Task: estimate the DFT (r2SCAN) result for the 11 O atoms (those within 4 Å of the defect) at an O vacancy (charge +2; the missing O was bonded to 2 Ga and 1 Zn; nearest metals Ga at 2.3 Å, Zn at 2.4 Å, Ga at 2.4 Å, Ga at 3.1 Å and In at 3.5 Å) in amorphous InGaZnO₄ (remark: not checked against measurements; a learned potential made the glass; without the cell's charged background, about 0.2 eV higher per unit of positive charge).
Answer: mean initial-state ΔE_B(O 1s) relative to the same atoms with no defect 0.29 eV